We ran GGA-PBEsol on a (0 0 1)-oriented surface of PdTa₂ (Fmmm, #69) (12.8 Å film) and found that its work function φ is 5.07 eV.

When the (11-20) surface of Be6NiZn (R-3m) (3.7 Å film) is calculated with SG4, the work function φ is 4.89 eV.

We ran MVS on a (0 0 1)-oriented surface of B1 NpS (5.4 Å film) and found that its work function φ is 2.46 eV.

When a (1 0 0)-oriented surface of CoFe₇ (I4/mmm, #139) (9.9 Å film) is calculated with r2SCAN meta-GGA, the work function φ is 4.91 eV.

When a (10-10)-oriented surface of Ag₂K (P6₃/mmc, #194) (9.9 Å film) is calculated with DFT-LDA, the work function φ is 1.90 eV.

Measurements on SnSe (Pnma) find a work function of 3.9 eV. When a (1 1 0)-oriented surface of NaCl-type SnSe (6.3 Å film) is calculated with HSE03, the work function φ is 4.28 eV.

We ran GGA-PBEsol on the point defect Ta_Hf⁰ in a sheet of TaHf₂Se₆ (36-atom cell) and found that its work function φ is 5.06 eV.

We ran r2SCAN meta-GGA on a (1 0 0)-oriented surface of Ga₂Ni₂Ba (I4/mmm, #139) (4.2 Å film) and found that its work function φ is 2.53 eV.

We ran HSE06 hybrid DFT on a (10-10)-oriented surface of NiAs-type NbS (14.1 Å film) and found that its work function φ is 4.10 eV.

We ran r2SCAN meta-GGA on a (001) thin film of Ni₃La₃Ge₂ (about 8 Å thick (on the ordered crystal's own axes), with Sc for the outermost La) and found that its work function φ is 4.27 eV.

We ran DFT-LDA on a (1 1 0)-oriented surface of AlNiMoTa (F-43m, #216) (6.5 Å film) and found that its work function φ is 4.47 eV.

We ran HSE06 hybrid DFT on a (11-20)-oriented surface of V₂CSn MAX phase (7.7 Å film) and found that its work function φ is 4.01 eV.

When a (1 0 0)-oriented surface of Sc₃AsTe (P2₁/m, #11) (19.2 Å film) is calculated with r2SCAN meta-GGA, the work function φ is 2.69 eV.

When a (10-10)-oriented surface of Pd₂LaMgGe₂ (P-3m1, #164) (15.0 Å film) is calculated with r2SCAN+SOC, the work function φ is 4.39 eV.

We ran GGA-PBEsol on a (1 0 1)-oriented surface of U₂N₂Te (I4/mmm, #139) (3.7 Å film) and found that its work function φ is 2.50 eV.

We ran BEEF-vdW on the (10-11) surface of Y4Rh2Au (R-3m) (8.2 Å film) and found that its work function φ is 2.89 eV.